Q: What does r2SCAN ΔSCF on r2SCAN+rVV10 geometries give for a C atom (in C8H23N4Ta; bonded to 2 H and N) of the adsorbed product of the step O-Ta(NMe2)4* + H → O-Ta(NMe2)3(NMeCH2)* + H2 (earlier: Ta(NMe2)5 binds at O-H and loses NMe2 as HNMe2) on α-cristobalite SiO2(101) surface with 4.9 single silanol groups per nm² (coverage = 0.61/nm2) (remark: its lab check passed, but had no case like this; the product may have lower forms)?
A: The C 1s core-level binding energy (CLBE, from the surface's pre-adsorption vacuum level, aligned to one measured peak) is 289.86 eV.